Computed values

rhombohedral GaSiPN4 (R-3) was studied in hybrid DFT (HSE06), where its calculated energy band gap equals 5.7 eV.
Within DFT (r2SCAN), tetragonal AgGaGe2P4 (I-42m) is found to have a calculated energy band gap of 0.1 eV.